Calculated properties

Task: estimate the rev-vdW-DF2//r²SCAN+rVV10 result for the reaction O-H* + Hf(NEtMe)4 → O-Hf(NEtMe)3* + HNEtMe (first ligand exchange) on Si(100) (2×1) dimer surface, one OH and one H per dimer, OH on the same-side atom of successive dimers (A = 1.18 nm² per surface cell) (remark: not checked against measurements).
Answer: ΔE_rxn from the separated reactants to the separated products -1.55 eV, E_rxn at the most stable site found (separated products vs. separated reactants) -1.67 eV, E(adsorbed products) − E(separated reactants), before desorption -2.13 eV and desorption energy E_des (gaseous product) 0.58 eV

Q: What does r²SCAN+rVV10//rev-vdW-DF2 give for the elementary step SiF4* + * → SiF3* + F* on Mo(111) (remark: not checked against measurements)?
A: The ΔrE for separately adsorbed species is -1.73 eV.

Q: What does r²SCAN+rVV10//rev-vdW-DF2 give for the reaction SiCl3F* → SiCl3* + F* on Co/Si-terminated CoSi(100) (remark: not checked against measurements; the slab's lower magnetic state isn't used)?
A: The ΔrE for separately adsorbed species is -0.71 eV.

Task: estimate the optB88-vdW//rev-vdW-DF2 result for the reaction Ni(Cp)* → Ni* + (Cp)* on Ni/Si-terminated NiSi(111) (remark: this method puts whole depositions too far uphill).
Answer: ΔrE for separately adsorbed species -0.23 eV